DFT results

- CGe$_4$PbSi$_4$ (No. 160): GGA-PBEsol electronic density of states near the Fermi level (within about 0.2 eV) 0.232 states/eV per atom
- AsB$_2$Ga$_2$Sb$_3$ (No. 6): GGA-PBEsol electronic density of states near the Fermi level (within about 0.2 eV) 0.145 states/eV per atom
- Al$_2$BrP (No. 166), at p = 2 GPa: r²SCAN electronic density of states near the Fermi level (within about 0.2 eV) 0.403 states/eV per atom
- SSeV (No. 156): r2SCAN+rVV10 (remark: doubtful) electronic density of states near the Fermi level (within about 0.2 eV) 0.379 states/eV per atom, largest local spin magnetic moment μ$_{spin}$ 1.086 Bohr magnetons
- Au$_2$SeTe$_2$, freestanding sheet, in the unit cell of Bi$_2$Te$_2$Se: GGA-PBE (remark: doubtful) electronic density of states near the Fermi level (within about 0.2 eV) 0.676 states/eV per atom
- AuCoIn$_4$ (No. 166), (10$\bar{1}$0) plane strained biaxially by +2.4%: GGA-PBE electronic density of states near the Fermi level (within about 0.2 eV) 0.628 states/eV per atom, total energy per atom referenced to zero strain 8.095 meV per atom, mean biaxial stress (tension positive) 2.359 GPa
- B$_2$GaN$_4$Sc (No. 156), in the unit cell of GaAlB$_2$N$_4$: GGA-PBE electronic density of states near the Fermi level (within about 0.2 eV) 0.458 states/eV per atom
- MnP (No. 62): GGA-PBE (remark: doubtful: a missing or small moment may come from starting with too little spin, or none) electronic density of states near the Fermi level (within about 0.2 eV) 1.044 states/eV per atom
- VO2 (P42/mnm), on the lattice of NbO2: optB88-vdW+U electronic density of states near the Fermi level (within about 0.2 eV) 0.947 states/eV per atom, spin polarization P close to the Fermi level 100 %, largest local spin magnetic moment μ$_{spin}$ 1.296 Bohr magnetons
- Au$_2$InSn (No. 216): LDA (VWN) electronic density of states near the Fermi level (within about 0.2 eV) 0.480 states/eV per atom, Fermi-surface average of v$_F$ 11.17 10⁵ m/s
- TiMoN (I-4m2), -1.6% biaxial strain in the (001) plane: LAK electronic density of states near the Fermi level (within about 0.2 eV) 0.401 states/eV per atom
- ordered K₀.₅Rb₀.₅CuF₃ (Fm3̄m): rSCAN electronic density of states near the Fermi level (within about 0.2 eV) 0.366 states/eV per atom